DFT results

AlCuPtAg in No. 47 by DFT (r2SCAN) (remark: doubtful: the cell and its end members may not have kept one structure) -> formation energy referenced to the P4/mmm phases of Pt₂CuAl and Ag₂CuAl 8.251 meV per atom